First-principles data

Task: estimate the r²SCAN+rVV10 result for polar orthorhombic Hf0.5Zr0.5O2 (space group Pca2_1) with 6.25% of the cations replaced by Y and 6.25% by Ta (polar-phase (001) in-plane lattice, ε∥ = 0%, this phase in its lowest-energy epitaxial orientation, single quasirandom Hf14Zr14Y2Ta2O64 supercell).
Answer: effective coordination number of Y 6.8, average bond length of Y 2.259 Å, effective coordination number of Hf 6.7, average bond length of Hf 2.132 Å, effective coordination number of Zr 6.7 and average bond length of Zr 2.146 Å